DFT results

ScTi4N5(105) surface in Immm
functional: r²SCAN
work function φ: 2.5 eV